the gas-phase ion-pair formation e⁻ + AlMe2(OCH2CF3) → AlMe(OCH2CF3)⁺ (rearranged) + CH3⁻ + e⁻
functional: PBE0-D3(BJ)//ωB97X-D3(BJ)
remark: not checked against measurements
thermochemical threshold at 0 K: 9.65 eV

ion-pair production in the gas phase (e + WOF → WF⁺ + O⁻ + e)
functional: r2SCAN-D4//ωB97X-D3(BJ)
remark: not checked against measurements
thermochemical threshold at 0 K: 14.43 eV